Q: What does r2SCAN+D3(BJ) give for a Cd4ZnS4Te(11-20) slab [R3m] (film 6.2 angstroms in thickness)?
A: The electron affinity is 3.81 eV.

Q: What does r2SCAN give for an Al2VO5(001) slab [Cmcm] (film 9.6 angstroms in thickness)?
A: The electron affinity is 4.51 eV.

Task: estimate the r2SCAN+rVV10 result for an ultrathin sheet of Mo2S2SeTe [C2/m] (number of layers: 3) (remark: doubtful).
Answer: electron affinity 3.90 eV

Task: estimate the HSE06+D3(BJ) result for a sheet of VSnPtSe6 [Cm] (1 layer) (remark: doubtful).
Answer: electron affinity 4.86 eV

Task: estimate the HSE06 result for a NaAgN2O4(100) slab [Fdd2] (film 3.8 angstroms in thickness).
Answer: electron affinity 2.75 eV

Task: estimate the PBEsol result for a CaMgSb(100) slab [I4/mmm] (film 4.4 angstroms in thickness).
Answer: electron affinity 3.28 eV

Q: What does HSE06 give for a Sr2CuGe2O7(100) slab [P-421m] (film 12.4 angstroms in thickness)?
A: The electron affinity is 2.64 eV.

Q: What does LDA give for the (010) surface of Rb2P2MnS6 [P21/c] (18.3 Å film)?
A: The electron affinity is 3.00 eV.